ωB97X-D3(BJ) run on gaseous SrH2⁺, doublet, rearranged, cation of: strontium dihydride finished: minimum interatomic separation between Sr and H = 3.022 Å, H-Sr-H bond angle = 14 °
PBE0-D3(BJ) run on gaseous [SrH2]2 finished: shortest Sr-H distance, centre to ligand = 2.204 Å, longest Sr–H distance from central atom to ligand = 2.441 Å, IAO atomic charge at the Sr center = 1.59 e, Bader charge of the central Sr atom = 1.53 e, internuclear distance between the central atoms = 3.275 Å